DFT results

## amorphous SiO₂ surface with an OH density of 4.1 nm⁻², reaction O-H* + Ru(chd)(CO)3 → O-Ru(CO)3(chd·H)* (Ru(chd)(CO)3 = tricarbonyl(1,3-cyclohexadiene)ruthenium) at a full inhibitor layer of (dimethylamino)trimethylsilane (bound by SiMe3(NMe2) + H* → SiC3H9* + C2H7N; 2.8 per nm²), less one molecule per cell,, 1.45 nm² cell, gas at 10 Pa
transition-state theory on rev-vdW-DF2//r²SCAN+rVV10 results
remark: not checked against measurements; one patch of a glass that a learned potential made; the slab has a lower form; with estimated vibrations
log10(k/s⁻¹) from the adsorbed state at 250 °C: -5.7